Computed values

| Crystal | Symmetry | Case | Theory | Remark | Result |
|---|---|---|---|---|---|
| ScTa$_{2}$S$_{6}$ (scandium tantalum sulfide) | P$\bar{3}$1m, #162 | - | r2SCAN+rVV10 | - | exfoliation energy 21.8 meV/Å²; exfoliation energy without the dispersion term 4.97 meV/Å² |
| Sr$_{3}$WO$_{6}$ (strontium tungsten oxide) | R$\bar{3}$, #148 | - | r2SCAN meta-GGA | - | volume 16.0 Å³/atom |
| Zr4In3C6 | P63/mmc | - | r2SCAN meta-GGA | - | volume 14.4 Å³/atom |
| Ca$_{2}$Ni$_{7}$P$_{4}$ (calcium nickel phosphide) | Pmn2$_{1}$, #31 | (001) surface plane, ISPIN = 1 | r2SCAN meta-GGA | - | surface energy 1.33 J/m2 |
| (111) LaGeBi surface | Cmcm, #63 | - | r2SCAN+rVV10 | - | work function 3.69 eV |
| Ba$_{3}$Mn$_{2}$O$_{8}$ (barium manganese oxide) | R$\bar{3}$m, #166 | - | HSE06 (on a learned potential's structures, which DFT didn't relax again where its forces were small, with any size correction from that potential's own relaxations, and in HSE06's lattice) | - | migration barrier for interstitial H along the easiest path, by HSE06 0.395 eV |
| intermetallic BaPt | Fm$\bar{3}$m, #225 | - | r2SCAN meta-GGA | - | energy of formation -0.75 eV/atom |
| Sb$_{2}$Se$_{2}$S | Pnma, #62 | - | r2SCAN+rVV10 | - | shear modulus 14 GPa; Young's modulus 35 GPa |
| Sn$_{2}$GeSi | I$\bar{4}$2d, #122 | vanadium atom occupying a tin lattice site | the study of a defect (r2SCAN, against HSE06's band edges) | - | defect's formation energy in mid-gap, under the growth that favours it 2.63 eV |
| rock-salt YBi | Fm-3m | - | r2SCAN meta-GGA | - | net moment 0.00 μB/atom |
| orthorhombic Lu$_{2}$Mo$_{3}$O$_{12}$ | - | chromium atom occupying a lutetium lattice site (CrLu) | the study of a defect (r2SCAN, against HSE06's band edges) | - | defect's formation energy in mid-gap, under the growth that favours it 0.30 eV |
| (1$\bar{1}$01) Y$_{7}$InCr$_{8}$Te$_{8}$O$_{48}$ surface | P$\bar{1}$, #2 | - | r2SCAN+U | may be polar | surface energy 1.34 J/m2 |